Task: estimate the r²SCAN result for Au1 In1 La1 (space group P-62m).
Answer: enthalpy of formation -0.87 eV per atom

Task: estimate the r²SCAN+rVV10 result for In2 Na2 S5 Zn1 (space group C2/m).
Answer: enthalpy of formation -0.97 eV per atom

Q: What does GGA-PBE give for GdMgAu2 (space group P4/mmm)?
A: The enthalpy of formation is -0.73 eV per atom.

Q: What does r²SCAN give for bismuth orthophosphate (BiPO<sub>4</sub>) (space group I4<sub>1</sub>/amd)?
A: The enthalpy of formation is -2.06 eV per atom.
Experimentally, BiPO4 (monoclinic, P21/c) has a formation enthalpy of -1173 kJ/mol.

Q: What does r²SCAN+rVV10 give for Cl3 Cr1 Tl1 (space group C2/c)?
A: The enthalpy of formation is -1.37 eV per atom.

Task: estimate the r²SCAN+U result for Cs2 F5 H1 V2 (space group Amm2).
Answer: enthalpy of formation -2.56 eV per atom

Task: estimate the r²SCAN result for Ca1 Co1 F6 Li1 (space group P-31c).
Answer: enthalpy of formation -3.11 eV per atom

Q: What does r²SCAN+rVV10 give for HgFe2Se4 (space group Fd-3m)?
A: The enthalpy of formation is -0.25 eV per atom.

Q: What does GGA-PBE give for Mn5NiGa3 (space group C2/m)?
A: The enthalpy of formation is -0.09 eV per atom.

Task: estimate the r²SCAN+rVV10 result for RbSrCl3 (space group Cmcm).
Answer: enthalpy of formation -2.66 eV per atom

Task: estimate the r²SCAN+U result for Mn2 Na1 O12 Pd4 (space group P2/m).
Answer: enthalpy of formation -1.05 eV per atom

Task: estimate the r²SCAN+U result for Rb4Mn3Cl12 (space group Im-3m).
Answer: enthalpy of formation -1.79 eV per atom

Task: estimate the r²SCAN+rVV10 result for Au1 Cl3 I1 Rb2 (space group Cmmm).
Answer: enthalpy of formation -1.38 eV per atom

Q: What does r²SCAN give for Li4 Mo3 O8 (space group Cm)?
A: The enthalpy of formation is -2.20 eV per atom.

Task: estimate the r²SCANh result for magnesium boronitride (Mg<sub>3</sub>BN<sub>3</sub>) (space group P4/mmm).
Answer: enthalpy of formation -0.99 eV per atom

Q: What does GGA-PBE give for beta-barium fluorozirconate?
A: The enthalpy of formation is -3.84 eV per atom.